Calculated properties

According to CCSD(T)//ωB97X-D3(BJ), the exchange reaction RuH(O)F<sub>3</sub>(g) + AlH<sub>3</sub>(g) → RuH<sub>2</sub>(O)F<sub>2</sub>(g) + AlH<sub>2</sub>F(g) (remark: not checked against measurements; a species has a lower, rearranged form) has a reaction enthalpy at 298 K of -233.5 kJ/mol.
At the rev-vdW-DF2 level, an ordered monolayer of the carboxylic acid C11H5F17O2 (R-COOH → RCOO* + H*, R = 1H,1H,2H,2H-perfluorodecyl, H* on a surface anion) on uncovered (110) surface of TiO<sub>2</sub> with the rutile structure (surface density 3.49 molecules per nm², 2 in each cell) (remark: this kind of calculation missed its lab check; sensitive to the slab's thickness; such changes were mostly too negative; protons moved, so the layer isn't quite the equation's product) shows a change in work function on coating (the step in the vacuum level, with no band bending) of 0.21 eV.
At the HISS + one-dimensional multiphonon theory with HSE06 coupling level, Sn on Zr's site in monoclinic ZrO2 in P21/c (net spin 0 μB at charge 0 and 1 μB at charge -1) (remark: one charge is never the lowest (negative U); from an extrapolated curve; near or past the s-wave limit, so it only shows fast capture; such values missed their lab check badly, and real capture can be far faster) shows a direct multiphonon capture cross-section at 300 K (electron capture at charge 0) of 4.3e-14 cm².
According to r2SCAN+rVV10, the etch step (*Si)3Si(OH) + H2O(g) → (*Si)2Si(OH)2 + *SiH (H2O breaking the Si-Si back bond) on OH/Si(111) at 1 ML coverage (one OH on every topmost Si) (simulation cell of 1.15 nm²) has a Si-O distance at the transition state (a bond that the reaction forms) of 1.79 Å, a Si-H distance at the transition state (a bond that the reaction forms) of 1.83 Å, a O-H distance at the transition state (a bond that the reaction breaks) of 1.15 Å, a Si-Si distance at the transition state (a bond that the reaction breaks) of 3.27 Å and a lower bound on the transition state's imaginary frequency of 636 cm-1.